Simulation summary

Task: estimate the r2SCAN+D3(BJ) result for the La-Au-Zn-Ga compound LaAu2ZnGa2 (P-3m1).
Answer: theoretical electronic band gap 0.00 eV

Task: estimate the AM05 result for Sc2Ni3Rh3B4 (Cmmm).
Answer: density of states within about 0.4 eV of the Fermi energy 0.426 states/eV per atom

Task: estimate the GFN1-xTB (tight binding) result for spinel MgTi2O4 (-1% [001] uniaxial strain).
Answer: mean atomic volume 9.2 A^3/atom

Q: What does OFR2 give for the Zn-In-Ga compound ZnInGa3 (Cm)?
A: The density of states within about 0.2 eV of the Fermi energy is 0.352 states/eV per atom.

Task: estimate the r²SCAN result for gallium aluminum phosphide (GaAl4P5) (I-4) (biaxial ε∥ = +1%, (110) plane).
Answer: lattice constant c 5.529 Å, crystal density 2.660 g/cm3, average distance from each atom to its closest neighbor 2.376 Å, minimum first-shell coordination distance d_min of P 2.376 Å, longest P–X distance (X = first-shell neighbor) 2.385 Å and strain component in the direction normal to (110) -0.749 %

Q: What does HSE06 give for GaAlAsSb (Pmc21) (+0.5% biaxial strain in the (100) plane)?
A: The theoretical direct gap Eg,dir is 0.836 eV, the E_strain is 0.558 meV per atom and the average in-plane stress (σxx + σyy)/2 (tensile > 0) is 0.685 GPa.

Q: What does PBEsol give for SrZnSi2N4 (I-4)?
A: The static εr is 15.3.

Q: What does rMS-RPBEl give for the Y-Sc-Pd-Zn compound YScPdZn (Amm2) (remark: doubtful: it includes the strain energy of another functional's geometry)?
A: The E_f is -0.60 eV atom⁻¹.

As measured, ZnO (F-43m) has a = 4.47 Å (zinc-blende). As measured, ZnO (wurtzite, P63mc) has a density of 5.67 g/cm³ (300 K).
Task: estimate the r²SCAN result for zinc oxide (ZnO) (F-43m).
Answer: cell parameter a 4.553 Å, crystal density 5.728 g/cm3, average distance from each atom to its closest neighbor 1.971 Å and mean bond length at the Zn site for 4-fold coordination 1.971 Å

Q: What does rev-vdW-DF2 give for BaB2HfO6 (R-3)?
A: The reciprocal of the direction-averaged inverse hole effective mass is 4.136 mₑ.

Q: What does r²SCAN give for zinc-blende BeS (biaxial ε∥ = -3%, (001) plane) (remark: without LO-TO splitting)?
A: The top zone-centre optical mode is 585 cm^-1.

Q: What does PBEsol give for GaPSSe3 (P1) (with the lattice vectors of GaAsSSe3)?
A: The lowest optical-branch frequency at the BZ center (negative for an imaginary mode) is 50.07 cm^-1.